## double perovskite Sr$_{2}$GdRuO$_{6}$, neutral oxygen self-interstitial, supercell size: 40 atoms, reference: pure elements
HSE results
remark: not the ground state; doubtful: it includes the strain energy of another functional's geometry
defect formation energy: 1.38 eV

## In2Al2BAs5 (space group R3m)
HISS results
remark: doubtful: the gap is so narrow that the bands may be inverted
hole mass (harmonic mean over directions): 0.165 m_e

## Mo$_{6}$Ag (space group Fmmm)
PET-OMAD-S (machine-learned potential) results
remark: without LO-TO splitting
top optical phonon: 254 cm-1

## Sn$_{5}$SiGe$_{6}$ (space group P1), tin-site lead (next to 3 Ge and 1 Sn), substitution level 1/10
r²SCAN results
density of states within about 0.4 eV of the Fermi level: 0.087 states/eV per atom

## Mo6PtGa (space group Pm-3), neutral Mo-on-Ga antisite, 32-atom cell, from the pure elements
optB88-vdW results
remark: doubtful: it includes the strain energy of another functional's geometry
defect formation energy: 1.23 eV

## FeCo4Ni7 (space group P-1), (001) surface, 6.0 Å film
LDA results
calculated band gap: 0.00 eV

## NaMg7C12 (space group P1), middle pair
PET-OMat-S (machine-learned potential) results
interaction energy of the pair (negative for attraction): 0.523 eV

## InAl2As2Sb (space group I-4m2), Si substituting for As, 1 in 10
OFR2 results
remark: doubtful: it includes the strain energy of another functional's geometry
substitution energy: 1.67 eV

## BaCaPb (space group P4/nmm), (101) slab, 17.8 Å thick
TASK results
electron affinity: 3.22 eV

## HfTa$_{2}$Nb$_{2}$, film, in (0001) orientation,, ≈10-Å-thick layer with the outermost Ta substituted by Mo, indices in the ordered crystal's lattice basis
r²SCAN results
density of states within about 0.2 eV of the Fermi level: 1.100 states/eV per atom

## CoPt$_{2}$Ni$_{3}$ (space group Cm), (010) slab, 6.6 Å thick
GGA-PBEsol results
remark: doubtful
spin polarisation near the Fermi level: -60.55 %

## Au$_{6}$In$_{2}$BiSb$_{3}$ (space group Pm)
r²SCAN results
mean distance from Bi to its 6 nearest neighbours: 3.002 Å
mean distance from Sb to its 6 nearest neighbours: 2.902 Å

## Ca$_{5}$PdAu$_{4}$, film, in (110) orientation,, thickness t ≈ 8 Å
HSEsol results
calculated band gap: 0.00 eV

## Nb$_{2}$AgF$_{12}$ (space group P$\bar{1}$)
r²SCAN+D3(BJ) results
density of states within about 0.4 eV of the Fermi level: 0.195 states/eV per atom

## Ca$_{8}$RhAg$_{2}$ (space group C2/m), (110) slab, 10.0 Å thick
SOGGA results
density of states within about 0.2 eV of the Fermi level: 0.807 states/eV per atom

## BaIrIn$_{2}$ (space group Cmcm), (001) slab, 12.1 Å thick
GGA-PBEsol results
density of states within about 0.2 eV of the Fermi level: 0.574 states/eV per atom

## Ce$_{2}$Ni$_{2}$Al$_{3}$Si$_{5}$ (space group Cm)
HSE results
volume: 16.1 Å³/atom

## monoclinic KO$_{3}$Cl (space group P2$_{1}$/m)
GGA-PBEsol results
mean electronic relative permittivity: 2.314
long-wavelength refractive index (mean over directions): 1.521
measured: refractive index = 1.409 (monoclinic, at 589 nm, lower of two listed indices)

## MgLa$_{2}$Zn$_{3}$Ga$_{4}$ (space group C222), gallium-site germanium (site 2 of 3), substitution level 1/12
HSE results
substitution energy: 0.13 eV

## LaAg$_{2}$Al$_{2}$ (space group I4/mmm), silver-site zinc, substitution level 1/10
r²SCAN+SOC results
density of states within about 0.4 eV of the Fermi level: 0.540 states/eV per atom

## PbFCl-type EuOCl (space group P4/nmm), neutral Eu vacancy, 24-atom cell
GGA-PBEsol results
mean outward shift of the defect site's first shell of neighbours: 0.205 Å
largest shift of a host atom: 0.206 Å

## Ni$_{3}$Sn (space group I4/mmm), tin-site bismuth, substitution level 1/8
r²SCAN results
density of states within about 0.4 eV of the Fermi level: 0.896 states/eV per atom

## Ni$_{2}$As (space group Fm$\bar{3}$m), (111) slab, 12.5 Å thick
HSE results
density of states within about 0.2 eV of the Fermi level: 0.651 states/eV per atom

## V$_{5}$Co (space group Cmmm), (010) slab, 6.1 Å thick
LDA results
density of states within about 0.2 eV of the Fermi level: 1.567 states/eV per atom